Computed values

With PBE+D3(BJ), we obtain for a neutral lithium vacancy (V_{Li}) (6-fold site) in Li₃As [P6/mmm, No. 191] (32-atom cell) (remark: doubtful: the moment doesn't fit the electron count, so bands are partly filled on this k-mesh) a total magnetization of the cell of 0.528 Bohr magnetons and a largest single-site spin moment (m_max) of 0.051 Bohr magnetons.
Calculations on Zn₂CdS₂Se (100) [I4̄m2, No. 119] (7.9 Å film) with r2SCAN yield an IP of 6.1 eV.